Simulation summary

Sr2ZnPBi (Cmc21), at 4 GPa; HSE12; strong-absorption onset (α = 10 μm⁻¹): 2.174 eV; reflectance R at λ = 589 nm: 33.08 %; refractive index at a wavelength of 589 nm: 3.651; extinction coefficient at 589 nm: 0.437; refractive index at a wavelength of 193 nm: 1.509; extinction coefficient at 193 nm: 2.079
ruthenium tetraoxide (C2/c), [100] axis strained uniaxially by -1.5%; r2SCAN+D3(BJ); strong-absorption onset (α = 10 μm⁻¹): 2.788 eV; reflectance R at λ = 589 nm: 23.46 %; refractive index at a wavelength of 589 nm: 2.878; extinction coefficient at 589 nm: 0.000; refractive index at a wavelength of 193 nm: 1.754; extinction coefficient at 193 nm: 1.487